Computed values

wurtzite AlN in P6_3mc, No. 186, zinc-sulfur pair (ZnAl–SN), charge 0, atom: S with 3 Al at 2.18 to 2.23 Å and 1 Zn at 2.25 Å, part of the defect / HSE06 ΔSCF on r2SCAN geometries (remark: such values missed their lab check, which had only other elements) / S 2p core-level binding energy shift relative to substitutional S on the N site in charge state +1 -0.85 eV
zinc-blende ZnS in F-43m, P on S's site, charge -1, atom: S with 4 Zn at 2.31 to 2.38 Å, 3.8 Å from the defect / PBEsol ΔSCF on r2SCAN geometries (remark: such values missed their lab check, which had only other elements) / ΔE_B(S 2p) relative to the perfect crystal -0.44 eV
monoclinic HfO2 in P2_1/c, No. 14, yttrium-sulfur pair (YHf–SO), charge -1, on the O site with 3 Hf at 2.04 to 2.14 Å, atom: S with 4 Hf at 2.38 to 3.17 Å, 8 O at 2.66 to 2.99 Å and 1 Y at 2.67 Å, part of the defect / r2SCAN ΔSCF (remark: such values missed their lab check, which had only other elements) / S 2p core-level binding energy shift relative to substitutional S on the O site in charge state 0 -0.33 eV / initial-state term of ΔE_B(S 2p) (reference: S on the O site, defect charge 0) -0.33 eV / final-state screening term in ΔE_B(S 2p) relative to S_O(q = 0) 0.00 eV
zincblende GaAs in F-43m, No. 216, sulfur-carbon pair (SAs–CAs), charge 0, atom: S with 4 Ga at 2.45 to 2.69 Å, part of the defect / HSE06 ΔSCF on r2SCAN geometries (remark: such values missed their lab check, which had only other elements; one k-point can split like atoms by about 0.3 eV) / S 2p core-level binding energy shift relative to substitutional S on the As site in charge state +1 -0.39 eV